## Ni12In2AlGa (space group I4/mmm)
r2SCAN results
remark: doubtful: it includes the strain energy of another functional's geometry
energy of mixing from Ni6InGa and Ni6InAl in the P4/mmm structure: 0.967 meV/atom